DFT results

| formula | space group | system | theory | remark | result | measured |
|---|---|---|---|---|---|---|
| barium hexafluorosilicate (BaSiF₆) | Fm3̄m | (1 1 0) face, 6.0 Å thick film | HSE12+SOC | - | calculated minimum direct energy gap 8.063 eV | - |
| Cu₂ZnSiO₄ | C2/m | (0 1 0) face, 4.2 Å thick film | DFT-HSE06 | - | calculated minimum direct energy gap 1.663 eV | - |
| Te₂SeSO₈ | Cm | - | DFT-HSE06 | - | alloy formation enthalpy from the Ima2 parent compounds TeSeO₄ and TeSO₄ -0.486 meV per atom | - |
| Ta₂Co₆B | Fm3̄m | substitutional N on the B site, 1 out of 4 | DFT-HSE06 | - | net spin magnetic moment per cell 14.21 μ_B; maximum local spin moment 1.067 μ_B | - |
| HfNb₂C₃ | P3̄m1 | - | vdW-DF3-opt1 | - | DOS within ~0.4 eV of E_F 0.311 states/eV per atom | - |
| TaMn₅ | Cmmm | - | DFT-PBEsol | - | DOS within ~0.4 eV of E_F 1.331 states/eV per atom; spin polarization ratio near the Fermi energy 50.45 %; maximum local spin moment 1.918 μ_B | - |
| Ir₂Ni | Pnma | - | DFT (LDA) | - | DOS within ~0.4 eV of E_F 1.360 states/eV per atom | - |
| TiPt₆In | P4/mmm | neutral N interstitial, 32-atom simulation cell, with respect to the elemental phases | DFT-PBEsol | - | E_form 2.37 eV | - |
| Ta₂NbMoTe₈ | Imm2 | - | rVV10 | - | DOS within ~0.4 eV of E_F 0.690 states/eV per atom | - |
| Ti₃CuAl₂ | P2/m | (0 0 1) face, 20.5 Å thick film | vdW-DF3-opt2 | - | E_vac − E_F 4.44 eV | - |
| LaRuCo₂ | R3m | - | DFT-PBEsol | - | DOS within ~0.4 eV of E_F 1.072 states/eV per atom; spin polarization ratio near the Fermi energy -30.18 %; maximum local spin moment 1.138 μ_B | - |
| Sr₂PdCuAs₂ | P6̄m2 | - | DFT-PBEsol | - | E_f -0.89 eV/atom | - |
| MgHg₂S₃ | Imm2 | - | optB86b-vdW | - | calculated E_gap 0.54 eV | - |
| La3Bi2Se | P-3m1 | (10-10) surface, 7.8 Å film | DFT-r2SCAN | - | surface energy γ 1.18 J/m² | - |
| RbAuSeS₂ | C2/c | - | MS0 | doubtful: it includes the strain energy of another functional's geometry | E_f -0.52 eV/atom | - |
| WSi₂C₃ | - | (010)-oriented slab, slab thickness of about 14 Å, indexed in the ordered cell, C atoms nearest the surface replaced with Sn | DFT-PBEsol | - | E_vac − E_F 4.06 eV | - |
| ordered Ga₀.₇₅Al₀.₂₅Se₀.₆₂₅S₀.₃₇₅ | P3m1 | neutral H interstitial, simulation box of 48 atoms | HSE06+D3(BJ) | - | calculated width of the largest electronic gap close to E_F 1.308 eV; calculated energy of the lowest unoccupied state relative to the highest occupied state 0.000 eV | - |
| antiperovskite tetramanganese nitride | Pm3̄m | substitutional In on the Mn site (12-fold site), 1 out of 32 | DFT-PBEsol | doubtful | DOS within ~0.4 eV of E_F 0.918 states/eV per atom; spin polarization ratio near the Fermi energy 31.10 %; net spin magnetic moment per cell 6.508 μ_B; maximum local spin moment 3.377 μ_B | - |
| YbOs₂ | P6₃/mmc | - | DFT-r2SCAN | doubtful | cell length c 8.691 angstrom | a = 5.268, c = 8.69 Å (MgZn2 type (C14)) |
| Bi3SbSTe5 | Cm | neutral Te vacancy (site 3 of 5), 30-atom cell | HSE06+D3(BJ) | - | calculated width of the largest electronic gap close to E_F 0.364 eV; calculated energy of the lowest unoccupied state relative to the highest occupied state 0.307 eV | - |
| Sc₂NS | P6₃/mmc | (112̄0) face, 8.3 Å thick film | DFT-r2SCAN | - | mean nearest-neighbour (NN) spacing 2.250 angstrom; distance between the top and bottom atomic planes of the slab 7.585 angstrom; minimum interatomic distance 2.115 angstrom | - |
| Zr₂WSi₂ | P4/mbm | (1 0 0) face, 13.3 Å thick film | DFT-HSE06 | doubtful: it includes the strain energy of another functional's geometry | surface energy γ 2.81 J/m² | - |
| ZrWMo2S8 | P3m1 | Fe substituting for Mo (site 2 of 2), 1 in 8 | r2SCAN+rVV10 | - | DOS within ~0.4 eV of E_F 0.197 states/eV per atom; spin polarization ratio near the Fermi energy 31.65 %; net spin magnetic moment per cell 2.126 μ_B; maximum local spin moment 2.681 μ_B | - |
| KRb₂TiCl₆ | R3̄ | - | HISS | doubtful: it includes the strain energy of another functional's geometry | alloy formation enthalpy from the R3̄ parent compounds K₃TiCl₆ and Rb₃TiCl₆ -8.795 meV per atom | - |